First-principles data

With HSE06+D3(BJ), we obtain for a V_O defect in the vicinity of the interface between a-Al2O3 and the (001) surface of SnO (3-coordinated site (all Al) in amorphous Al2O3, 1.5 Å away from interface 2) (remark: one site in one model; this method missed its lab check) an isotropic Al-27 hyperfine coupling constant of the atom with the largest spin density, charge state +1 of 324.4 MHz. With HSE06+D3(BJ), we obtain for V_O near the a-Al2O3/1L-WSe2 interface (3-coordinated site (all Al) in amorphous Al2O3, 4.9 Å away from interface 2) (remark: one site in one model; this method missed its lab check) an isotropic Al-27 hyperfine coupling constant of the atom with the largest spin density, charge state +1 of 608.5 MHz.